First-principles data

According to PET-OMat-S (machine-learned potential), orthorhombic PtSbSe (No. 31) has an atomic volume of 23.0 Å3/atom.

According to HISS, TaWN2 (Pc) has an atomic volume of 10.3 Å3/atom.

According to SevenNet-0 (machine-learned potential), hexagonal LiSrP (No. 187) has an atomic volume of 22.6 Å3/atom.

At the r2SCAN meta-GGA level, BaZn2Bi2 (P-3m1) shows an atomic volume of 31.2 Å3/atom.